Calculated properties

Crystal & Functional & Remark & lg(k$_{rev}$/s⁻¹) at 300 °C, site-normalised, unit coverages \\
\hline
Al(CH3)3_ads + RuCl2(CO)3_ads → Al(CH3)3Cl_ads + RuCl(CO)3_ads over Ru(0001) & harmonic transition-state theory on r2SCAN+rVV10//rev-vdW-DF2 & the same calculation in rev-vdW-DF2 missed its lab check on barriers; a bond is so stretched that an adsorbate may be little more than its pieces; only an estimate, as no saddle converged; further bonds break past the saddle & -2.1 \\